Computed values

formula & symmetry & theory & remark & hole effective mass (harmonic mean over directions) [m_0] \\
\hline
N2O & Pnma & rev-vdW-DF2 & doubtful & 7.430 \\